Calculated properties

[rev-vdW-DF2] Zr2PS2 (space group P-3m1): D_calc = 4.38 g cm⁻³, density of states at the Fermi level = 0.36 per eV per atom
[r2SCAN+rVV10] Y2SiCl2 (space group P63mc): D_calc = 3.52 g cm⁻³, energy above the convex hull of competing phases = -16 meV atom⁻¹, atomization energy per atom = 5.09 eV/atom